First-principles data

S-decorated O vacancy near the interface of amorphous ZrO₂ on amorphous Al₂O₃ (0.1 Å from interface 1 on the amorphous Al₂O₃ side) was studied in HISS (remark: one site in one model; the same calculation in HSE06 missed its lab check), where its transition level above valence band of amorphous ZrO2 (+2/0) equals 2.69 eV.